DFT results

chalcopyrite TlCuS₂ by r2SCAN with spin-orbit coupling => band gap by r2SCAN with spin-orbit coupling 0.00 eV